Simulation summary

compound  system  method  remark  C_Q(¹⁷O) [MHz]  EFG asymmetry parameter η
InGaZnO4 quenched into the amorphous state at 3 K ps⁻¹  O atom (bonded to 1 In and 2 Ga; 2.59 Å from the defect) at an O vacancy holding one H (charge -1; as H on metal; the missing O was bonded to 2 Ga and 2 Zn; nearest metals Zn at 1.3 Å, Zn at 1.6 Å, Ga at 2.3 Å, In at 2.8 Å and Ga at 3.2 Å)  r2SCAN  such values missed their lab check; a learned potential made the glass; it may ionize in a larger cell; metals trap two of the electrons, and in HSE06 such forms are almost never as stable as charge +1  4.94  0.48